1. hexagonal Cu₂Ni₃Sc in P6₃mc, (0001) slab, slab: large: DFT-r2SCAN adsorption energy of NH by r2SCAN -0.98 eV, adsorption energy of N2 by r2SCAN -0.71 eV, adsorption energy of NH less that of N2 by r2SCAN -0.27 eV